Calculated properties

Q: What does rev-vdW-DF2 give for Ca2CuSi (Amm2)?
A: The volume is 24 Å³ per atom.